DFT results

## CaClO (space group No. 12)
vdW-DF-C09 results
remark: doubtful
mean electron effective mass: 1.33 electron masses

## indium sulfide (In₂S₃) (space group No. 55), 2D sheet, thickness of 2 layers
HSE06+D3(BJ) results
mean electron effective mass: 0.26 electron masses

## NbOBr2 (space group P-1), sheet, 2 layers
TM results
mean electron effective mass: 0.65 electron masses

## AlAsSSi (space group No. 156), 2D sheet, thickness of 2 layers
HSEsol results
mean electron effective mass: 0.64 electron masses

## ordered Al₁.₅Ga₂.₅C₃ (space group No. 6)
DFT (r2SCAN) results
mean electron effective mass: 0.25 electron masses

## GaB4As2P2Sb (space group P1)
hybrid DFT (HSE06) results
remark: doubtful
mean electron effective mass: 0.29 electron masses

## Cl₂I₄NbRb (space group No. 2)
AM05 results
remark: doubtful
mean electron effective mass: 0.93 electron masses

## InTe (space group R-3m), sheet, 1 layer
rVV10 results
mean electron effective mass: 0.13 electron masses

## MgMnO₆PbZn (space group No. 146)
DFT-PBEsol results
mean electron effective mass: 0.88 electron masses

## As₂S₆Sr (space group No. 162)
DFT (r2SCAN) results
mean electron effective mass: 0.48 electron masses

## rubidium cadmium bismuth chloride (RbCdBiCl₆) (space group No. 149)
DFT (r2SCAN) results
mean electron effective mass: 1.19 electron masses

## Cd₃SeTe₄Zn₂ (space group No. 44)
DFT-PBEsol results
mean electron effective mass: 0.06 electron masses

## calcium bismuth oxide (Ca₂Bi₂O₇) (space group No. 74)
DFT (r2SCAN) results
mean electron effective mass: 0.28 electron masses

## CN₄Na₄Si (space group No. 12)
AM05 results
mean electron effective mass: 0.58 electron masses

## WMoSSe3 (space group P21/m)
GLLB-SC results
remark: doubtful
mean electron effective mass: 0.90 electron masses

## BaBr₄H₂Sr (space group No. 6)
DFT-PBEsol results
mean electron effective mass: 0.68 electron masses